Simulation summary

| Compound | Symmetry | Functional | Result |
|---|---|---|---|
| Li4Ni3O3F4 | I4/mmm, No. 139 | r²SCAN+U | theoretical density 4.49 g/cc; energy above the lowest-energy combination of other phases 32 meV/atom |
| FeVMoO7 | P-1 | DFT-PBE | theoretical density 3.53 g/cc; energy above the lowest-energy combination of other phases -17 meV/atom; E_coh per atom 5.76 eV per atom |